Simulation summary

Calculations on a (110)-oriented surface of La4As2TeS [Imma] (6.1 Å film) with DFT-PBEsol yield a N(E) within ~0.2 eV of EF of 0.550 states/eV per atom.
Calculations on a (11-20)-oriented surface of BaAgZn2 [R-3m] (4.5 Å film) with MS-PBEl yield a N(E) within ~0.2 eV of EF of 0.686 states/eV per atom.
With HISS, we obtain for a (10-10)-oriented surface of Y6GaAs2 [P-62m] (6.8 Å film) a N(E) within ~0.2 eV of EF of 0.732 states/eV per atom.
With SOGGA, we obtain for the (100) surface of Ti2Pd2In [P4/mbm] (7.4 Å film) a N(E) within ~0.2 eV of EF of 1.206 states/eV per atom.
With DFT-PBEsol, we obtain for a (110)-oriented surface of Mo4Cr5 [I4/mmm] (6.3 Å film) a N(E) within ~0.2 eV of EF of 1.115 states/eV per atom.
Calculations on a (001)-oriented surface of Au6Ag2Zn3 [C2/m] (10.3 Å film) with vdW-DF2 yield a N(E) within ~0.2 eV of EF of 0.293 states/eV per atom.
Calculations on a film, in (110) orientation, of Cs2CrF6 (about 13 Å thick, with Br for the outermost F) with DFT-r2SCAN yield a N(E) within ~0.2 eV of EF of 0.369 states/eV per atom, an electron spin polarization in an energy window around EF of 83.12 % and a largest local spin magnetic moment μ_spin of 2.218 μB.
Calculations on the (110) surface of Fe4NiAl5 [P4/mmm] (6.1 Å film) with DFT-HSE06 yield a N(E) within ~0.2 eV of EF of 0.273 states/eV per atom and a largest local spin magnetic moment μ_spin of 2.742 μB.
Calculations on an atomically thin sheet of NbCo2Te3 [P21/m] (2 layers) with HSEsol yield a N(E) within ~0.2 eV of EF of 0.121 states/eV per atom and a largest local spin magnetic moment μ_spin of 1.942 μB.
Calculations on MnSnSe4 [P2/m] with rVV10 yield a N(E) within ~0.2 eV of EF of 0.290 states/eV per atom, an electron spin polarization in an energy window around EF of -0.54 %, a GH of 13.92 GPa, an isotropic Young's modulus in the Voigt–Reuss–Hill (VRH) scheme of 37.03 GPa, a largest local spin magnetic moment μ_spin of 2.934 μB and a Poisson's ratio (Voigt–Reuss–Hill average) of 0.330.
With r2SCAN+SOC, we obtain for Ir2Rh [P-3m1] a N(E) within ~0.2 eV of EF of 0.982 states/eV per atom and an average Fermi velocity of 6.029 10⁵ m/s.
Calculations on a (10-10)-oriented surface of LaAu2ZnGa2 [P-3m1] (11.4 Å film) with BEEF-vdW yield a N(E) within ~0.2 eV of EF of 0.590 states/eV per atom.